How well do first-principles methods describe Ce2Zr2O7 (Fd-3m)?

Density. Calculations give 6.15 g/cm³ with r2SCAN and 6.14 g/cm³ with r2SCAN+U. Experiment gives 6.18 g/cm³ (pyrochlore).